Crystal; Symmetry; System; Theory; Surface energy per unit area [J/m²]
Cu2Al3; I4/mmm; (101) surface, 10.9 Å film; EAM (force field); 1.39
rock-salt SnSe; Fm-3m; (001) surface, 9.0 Å film; PET-OMat-S (machine-learned potential); 0.18